Calculated properties

At the r2SCAN+rVV10 level, Rb3CeY2Te6 (No. 12) shows a depth of the opposite-spin VBM below the overall VBM of 0.68 eV and an onset of opposite-spin states above the bottom of the conduction band of 0.06 eV.
At the r²SCAN level, CsBaNpO4 (I4mm) shows a minimum neptunium–oxygen bond distance d_min of 1.99 Å, a minimum barium–oxygen bond distance d_min of 2.81 Å and a minimum cesium–oxygen bond distance d_min of 2.81 Å.